Computed values

crystal & case & theory & remark & result \\
\hline
amorphous indium-gallium oxide (1:5 In:Ga) & O atom (bonded to 1 In and 2 Ga at 1.87 to 2.13 Å), defect-free, quenched sample 2 & LAK on r²SCAN geometries & such values missed their lab check; a learned potential made the glass & C_Q (e²qQ/h) of ¹⁷O 6.17 MHz \\
amorphous In-Ga-Zn-O (In:Ga:Zn = 1:1:2) & Zn atom (neighbours O at 2.03, 2.08, 2.18 and 2.20 Å; H at 1.68 Å; nearest metal Zn at 2.94 Å; 1.68 Å from the defect) at interstitial H (charge -1; as H on metal; nearest metals Zn at 1.7 Å, In at 2.1 Å, Zn at 2.3 Å, Ga at 2.6 Å and In at 3.2 Å) & LAK on r²SCAN geometries & such values missed their lab check; a learned potential made the glass; usually not the lowest form at this charge & ⁶⁷Zn quadrupolar coupling constant C_Q 6.0 MHz; electric-field-gradient (EFG) asymmetry η 0.47 \\
CH$_3$F on the (321) surface of molybdenum & - & detailed balance with unit sticking on optB88-vdW//rev-vdW-DF2 & the same calculation in rev-vdW-DF2 missed its lab check on binding energies & log10(k$_{des}$/s⁻¹) at 200 °C 9.5; log10(k$_{des}$/s⁻¹) at 300 °C 10.3; log10(k$_{des}$/s⁻¹) at 400 °C 10.9 \\
single Pd adatom on the Pt(110) surface & - & RPBE & the same calculation in r2SCAN+rVV10 missed its lab check on metal adatoms & adsorption energy relative to the free atom (negative = bound) -3.243 eV \\
W in place of one N atom 0.8 Å below the N-terminated ε-TaN(10-11) surface & W relaxes off the site & rev-vdW-DF2 & - & Δz of W from the topmost clean-surface atoms (positive outward) 0.36 angstrom; off-site displacement of W 1.29 angstrom; nearest-neighbor W–N distance 2.13 angstrom; nearest-neighbor W–Ta distance 2.55 angstrom; net Bader charge of W -0.33 e; max. host atom displacement 0.21 angstrom \\
aqueous Ga(OH)$_2$(H$_2$O)-AsH$_2$ + HBr reaction (Ga–As cleavage, GaAs cluster model) & 3 further explicit waters, etchant at 1 mol/L, its parts already together, a path on which the metal first binds the new group & PBE0-D3(BJ)/SMD//B3LYP-D4 & this method missed its lab check; the change with temperature is unreliable; the metal has fewer neighbors than in many solids, so may react far more easily than its film; the metal may hold too few waters; ωB97M-V's barriers on metals are below measured ones & log10 of the per-bond transition state theory rate in s⁻¹ at 80 °C with 1 M preformed etchant complex 2.5 \\
amorphous Si$_{36}$N$_{22}$C$_{28}$H$_{54}$ (SiCN:H, [H] = 39 at.%) & reaction Si-CH3 + H2S → Si-SH + CH4 of one molecule with one Si-CH3 bond, at one 1.87 Å bond picked for a low transition state, with the attacked Si bonded to 1 N and 3 C, and the leaving C to 3 H and 1 Si at angles of 111°, 111° and 112° to the bond, before the molecule comes & r²SCAN+rVV10 & the glass is a bond-switching model & attacked-Si Bader charge 2.88 e; Bader charge on the leaving C atom -0.70 e \\
monoclinic HfO$_2$(001) slab supported on non-crystalline SiO$_2$ & Si atom (bonded to 3 O at 1.70 to 1.75 Å and 1 Hf at 2.90 Å; 1.4 Å from the defect's centre; 0.6 Å into the amorphous SiO2 from the interface) at an O vacancy (charge -1; spin moment 1 μB; 0.2 Å into the monoclinic HfO2 from the interface) in a stack & PBEsol ΔSCF on HSE06 geometries & atoms' shifts narrowly missed their lab check; one small model of the interface; the mean of any spin-split line; the frozen core made Si's shifts 12% too large in test molecules & Si 2p XPS peak shift toward higher binding energy from the average position inside the amorphous SiO$_2$ before the defect is introduced -2.38 eV \\
F + Pb system (two neutral atoms in free space) & lowest electronic state found & scalar-relativistic r²SCAN & - & ε$_{HOMO}$(R = 0.6 Å) -4.01 eV; ε$_{HOMO}$(R = 0.7 Å) -3.14 eV; ε$_{HOMO}$(R = 0.8 Å) -3.21 eV; ε$_{HOMO}$(R = 0.9 Å) -2.93 eV; ε$_{HOMO}$(R = 1 Å) -4.15 eV; ε$_{HOMO}$(R = 1.1 Å) -3.67 eV \\
a-InGaZnO$_4$ & O atom (of a hydroxyl; neighbours Ga at 2.11 Å (which has 5 O), Zn at 2.11 Å (6 O), In at 2.19 Å (5 O); H at 0.969 Å; 0.97 Å from the defect) at interstitial H (charge +1; as a hydroxyl; nearest metals Ga at 2.6 Å, In at 2.6 Å, Zn at 2.6 Å, Zn at 2.9 Å and Ga at 3.2 Å) & HSE06 on r²SCAN geometries & such values missed their lab check; a learned potential made the glass; includes a lasting rearrangement of the glass & C_Q (e²qQ/h) of ¹⁷O -5.72 MHz; electric-field-gradient (EFG) asymmetry η 0.55 \\
pristine W(110) & reaction HfCp(NMe2)3 → C11H22HfN3* + H* (by C-H scission; HfCp(NMe2)3 = (cyclopentadienyl)tris(dimethylamido)hafnium) at a full inhibitor layer of 3-hexyne (bound by hexyne → C6H9* + ½ H2; 3.4 per nm²), less one molecule per cell,, 1.48 nm² cell & optB88-vdW//r²SCAN+rVV10 & not checked against measurements & E$_{TS}$ relative to the separated reactants 0.04 eV; E$_{TS}$ − E$_{IS}$, with the adsorbed state as initial state (IS) 1.16 eV; TS energy on the inhibited surface relative to that on the uninhibited surface, each at its best site 2.56 eV; energy change of reaction from isolated reactants to adsorbed products -0.40 eV \\
F-modified Cu(111) (4.6 F nm⁻² added to the bare surface) & recoil ejection of F from the surface, kick along the outward normal to the F atom, which has 3 F-Cu bonds to the surface and is outermost, 0.66 nm² cell at 0 K, one trajectory after a recoil of 4.279 eV & r²SCAN molecular dynamics & the fragment may still share charge with the slab where its flight was stopped & potential energy gained by the system at time 8.35 fs 0.74 eV; potential energy gained by the system at time 18.13 fs 1.89 eV; potential energy gained by the system at time 28.1 fs 2.65 eV; potential energy gained by the system at time 42.79 fs 3.14 eV \\
bare Ru(0001) & N atom (bonded to 2 C and Ti) of intact adsorbed Ti(NMe2)4, coverage 0.99 per nm² & r²SCAN ΔSCF on r²SCAN+rVV10 geometries & its lab check passed, but had no case like this; the hole is probably overscreened in this small cell; a charge-transfer final state, so the main line may lie higher & BE(N 1s) relative to the Fermi edge with single-line experimental calibration 397.78 eV \\
O on the N site at the 180° domain boundary on the (10-10) plane in wurtzite AlN & the zigzag inversion boundary IDB*, charge +1, one defect per 93 Å² of wall, wall moving held flat & HSE06 on r²SCAN+rVV10 geometries & not checked against measurements; uncorrected for its images' field, which can attract the wall & energy barrier for the DW to step through the point defect, easy direction of motion 2.879 eV; barrier to the wall stepping through the defect in the less favorable direction 3.095 eV; overall energy barrier for the domain wall to pass the defect, easier direction 3.213 eV; ΔE$_{barrier}$ for the DW to pass the defect, overall, harder direction 3.244 eV \\
clean p(2×2)-reconstructed Si(100) surface with asymmetric dimers & Si2H6 adsorbed, 1.18 nm² cell & r²SCAN+rVV10 & - & adsorption-induced dipole moment per cell, positive if its positive end points away from the surface 0.34 e Å; ZPE correction to E$_{ads}$ 0.02 eV; harmonic adsorption entropy at 250 °C and 1 bar -144 J/(mol K) \\
α-cristobalite SiO2(101) with 4.9 single silanols per nm² & reaction O-H* + AlHMe2 → O-AlMe2* + H2 (first ligand exchange), 1.63 nm² cell & r²SCAN+rVV10 & - & newly formed Al–O bond distance in the final state 1.74 angstrom \\